{"formula": "La2FeScO6", "sg": "P4/mmm", "xc": "PBE", "⟨d⟩ from the Sc site to its 6 NNs [Å]": 2.023}
{"formula": "Cu3In2ScO6", "sg": "C2/m", "xc": "PBEsol", "⟨d⟩ from the Sc site to its 6 NNs [Å]": 2.119}
{"formula": "ScGaO3", "sg": "C2/m", "xc": "PBE", "⟨d⟩ from the Sc site to its 6 NNs [Å]": 2.142}
{"formula": "Sc4O3S3", "sg": "P2/m", "xc": "r2SCAN", "⟨d⟩ from the Sc site to its 6 NNs [Å]": 2.379}
{"formula": "ordered Sc2Se1.5Te1.5", "sg": "P2/m", "xc": "PBE+D3(BJ)", "⟨d⟩ from the Sc site to its 6 NNs [Å]": 2.809}
{"formula": "ScLuO3", "sg": "P21/m", "xc": "PBEsol", "⟨d⟩ from the Sc site to its 6 NNs [Å]": 2.169}
{"formula": "Cu2ScAlO4", "sg": "C2/m", "xc": "PBEsol", "⟨d⟩ from the Sc site to its 6 NNs [Å]": 2.086}
{"formula": "Sn2Sc2SeTe4", "sg": "Cm", "xc": "PBEsol", "⟨d⟩ from the Sc site to its 6 NNs [Å]": 2.914}
{"formula": "LuScSi2O7", "sg": "C2", "xc": "PBE", "⟨d⟩ from the Sc site to its 6 NNs [Å]": 2.136}
{"formula": "Li4ScNbN4", "sg": "P2/m", "xc": "PBEsol", "⟨d⟩ from the Sc site to its 6 NNs [Å]": 2.218}